1. NbSi₂ [No. 180], vacancy-mediated bismuth diffusion, substituting for Si, as a complex with a vacant Si site: RPBE on r2SCAN geometries (remark: the same calculation in r2SCAN missed its lab check) Q at fixed vacancy concentration 0.38 eV